| Crystal | Symmetry | Theory | Result |
|---|---|---|---|
| Au2ScYMg | I-4m2, tetragonal | HISS | mean atomic volume 22 Å³/atom |
| Mg4LaY | F-43m | r2SCAN | average DOS within approximately ±0.2 eV of the Fermi level 0.924 states/eV per atom |